Calculated properties

Formula	System	Functional	Remark	N↑ − N↓ at 0.45 Å separation
isolated neutral K–Cd diatomic system	different orbitals for different spins, lowest state found	scalar-relativistic PBE0	unlike r2SCAN's	3